DFT results

## monoclinic hafnium oxide [P2$_{1}$/c], $\mathrm{Nb_{Hf}}$–$\mathrm{Al_{Hf}}$ pair, charge +1, spin 1/2, about C1 symmetry, nucleus: O with 3 Hf at 2.03 to 2.16 Å, 2.76 Å from the atom with the most spin
PBEsol on HSE06 geometries results
remark: a lower, rearranged state exists
isotropic ¹⁷O HFCC: -6.30 MHz
anisotropic ¹⁷O hyperfine coupling constant b (A∥ = a + 2b): -11.1 MHz
¹⁷O quadrupolar coupling constant C$_{Q}$: 1.07 MHz
spin-up minus spin-down electron count in the atom's Voronoi cell: 0.070 electrons